Simulation summary

Task: estimate the PBE+D3 result for Al1 In1 S3 (space group P63/mmc).
Answer: calculated widest band gap in the vicinity of the Fermi level 1.110 eV and calculated HOMO-LUMO energy gap ΔEHL 1.110 eV

Task: estimate the PBEsol result for the (110) surface of Fe3Sn (space group Fm-3m) (6.3 Å film).
Answer: average distance from each atom to its closest neighbor 2.520 angstrom, geometric slab thickness excluding atomic radii 4.768 angstrom and minimum interatomic distance 2.471 angstrom

Q: What does PBE give for In2 P1 Sb1 (space group P3m1)?
A: The B0 is 45 GPa.

Q: What does PW91 give for a Ga_i^{×} center in Ga1 In4 P5 (space group Cm) (30-atom supercell, referenced to the pure elements) (remark: doubtful: it includes the strain energy of another functional's geometry)?
A: The defect formation enthalpy ΔHf is 2.7 eV.

Q: What does PBE give for a Mg1 Sb2 Si1(010) slab (space group Pna21) (thickness t = 4.5 Å)?
A: The ionization potential is 5.1 eV.

Q: What does optB88-vdW give for a V_Sb^{×} center in Li2 Pt1 Sb1 (space group F-43m) (32-atom supercell, referenced to the pure elements) (remark: doubtful: it includes the strain energy of another functional's geometry)?
A: The defect formation enthalpy ΔHf is 0.9 eV.

Q: What does HSE06@PBE give for a V_Se^{×} center in beta-GaSe (32-atom simulation cell)?
A: The calculated HOMO-LUMO energy gap ΔEHL is 0.701 eV.

Task: estimate the PBE result for monoclinic WP2.
Answer: ΔEf -0.4 eV per atom

Task: estimate the PBE result for a Ge1 O4 Si1(001) slab (space group P21) (thickness t = 14.3 Å).
Answer: E_vac − E_CBM 5.3 eV

Q: What does r2SCAN give for a Mg_Ga^{×} center in spinel MgGa2O4 (space group Fd-3m) (28-atom supercell, referenced to the pure elements) (remark: doubtful: it includes the strain energy of another functional's geometry)?
A: The defect formation enthalpy ΔHf is 0.7 eV.

Task: estimate the PBE result for an O4 Ta1 Y1(001) slab (space group P21) (thickness t = 10.8 Å).
Answer: ionization potential 3.6 eV

Task: estimate the PBE result for an Al1 In1 N1 Sb1(11-20) slab (space group P3m1) (thickness t = 3.9 Å) (remark: doubtful: it includes the strain energy of another functional's geometry).
Answer: γ_surf 0.2 J m⁻²